{"compound": "RuO₃ on C-precovered Ru(0001) (3.9 C/nm²)", "system": "simulation cell of 1.02 nm² in the surface plane", "method": "RPBE//rev-vdW-DF2", "remark": "the same calculation in rev-vdW-DF2 missed its lab check on clean surfaces; the layer rearranges into a higher form than its reference, and a lower one may exist; an adsorbed state may be short-lived; the search may have missed a lower arrangement of the layer", "adsorption energy, with more negative values meaning stronger binding [eV]": -2.44, "ΔE_ads relative to the clean surface (positive = weaker adsorption) [eV]": 1.12}
{"compound": "CO on 1 ML H-capped Si(110) (one H atop each top Si)", "system": "coverage 0.80 × 10¹⁴ cm⁻², molecular state", "method": "ωB97M-V//r2SCAN+rVV10", "remark": "not checked against measurements", "E_ad (negative values indicate attraction to the surface) [eV]": -0.11}
{"compound": "GaMe3 adsorbed on fluorinated bixbyite Y2O3(111), with 3.1 bridging F per nm²", "system": "coverage 0.52 × 10¹⁴ cm⁻², molecular state", "method": "rev-vdW-DF2//r2SCAN+rVV10", "remark": "not checked against measurements", "E_ad (negative values indicate attraction to the surface) [eV]": -1.48}
{"compound": "tBuCOOH adsorbed on amorphous SiO2 with 2.1 OSiMe3 and 2.1 OH per nm²", "system": "coverage 0.69 per nm², intact", "method": "HSE06-D3//r2SCAN+rVV10", "remark": "not checked against measurements; distant slab atoms move, so it may depend on the cell's size; one small patch, and a learned potential made the glass; the surface is metastable, as it has a lower form; at best metastable, as a reacted form is lower in r2SCAN+rVV10", "E_ad (negative values indicate attraction to the surface) [eV]": -0.87}
{"compound": "CO adsorbed on Rh(211)", "method": "r2SCAN+rVV10//rev-vdW-DF2", "remark": "the same calculation in rev-vdW-DF2 missed its lab check; the slab's lower magnetic state isn't used", "adsorption energy, with more negative values meaning stronger binding [eV]": -2.37, "ΔE_form with CH₄, H₂O and H₂ gases as the energy reference [eV]": 0.70}
{"compound": "H₂S on TiN(111) terminated by a complete O layer in the following N positions, with H on one third of the O", "system": "coverage 1.08 × 10¹⁴ cm⁻², molecular state", "method": "r2SCAN+rVV10", "remark": "not checked against measurements; an idealized termination", "E_ad (negative values indicate attraction to the surface) [eV]": -0.50}
{"compound": "atomic O adsorbed on chlorinated monoclinic HfO2(-111), with 2.3 terminal Cl and 6.9 bridging Cl per nm²", "system": "coverage 0.76 per nm²", "method": "HSE06-D3//r2SCAN+rVV10", "remark": "not checked against measurements; a bond of the surface opens", "E_ad (negative values indicate attraction to the surface) [eV]": -4.17, "adsorption energy referenced to half a gas-phase O₂ molecule [eV]": -1.45}
{"compound": "CH₃F adsorbed at the hydroxylated (001) surface of anatase TiO₂, with a terminal OH density of 4.7 nm⁻²", "system": "coverage 0.78 × 10¹⁴ cm⁻², molecular state", "method": "RPBE-D3//r2SCAN+rVV10", "remark": "not checked against measurements; the real surface's reconstruction is left out", "E_ad (negative values indicate attraction to the surface) [eV]": -0.36}
{"compound": "HfBr4 adsorbed on diamond(100)-(2×1), with one H on each dimer atom", "system": "coverage 0.99 per nm², intact", "method": "r2SCAN+rVV10", "remark": "not checked against measurements", "E_ad (negative values indicate attraction to the surface) [eV]": -0.45}
{"compound": "NH₃ adsorbed on Si₀.₅Ge₀.₅(100) with OH on the Si and H on the Ge of each dimer, on alternate sides of the row", "system": "coverage 0.82 × 10¹⁴ cm⁻², molecular state", "method": "rev-vdW-DF2//r2SCAN+rVV10", "remark": "not checked against measurements; one random arrangement of the alloy", "E_ad (negative values indicate attraction to the surface) [eV]": -0.69}
{"compound": "MoOBr₃ on C-precovered Mo(110) (8.9 C/nm²)", "system": "simulation cell of 1.12 nm² in the surface plane", "method": "RPBE//rev-vdW-DF2", "remark": "the same calculation in rev-vdW-DF2 missed its lab check on clean surfaces; the surface itself rearranges; an adsorbed state may be short-lived; the layer has a lower arrangement that the search missed; may include a further rebuilding of the surface", "adsorption energy, with more negative values meaning stronger binding [eV]": -3.37, "ΔE_ads relative to the clean surface (positive = weaker adsorption) [eV]": 0.32}
{"compound": "H₂O adsorption on Ni-terminated δ-Ni₂Si(100), axes ordered b < a < c", "method": "r2SCAN+rVV10//rev-vdW-DF2", "remark": "the same calculation in rev-vdW-DF2 missed its lab check", "adsorption energy, with more negative values meaning stronger binding [eV]": -0.81}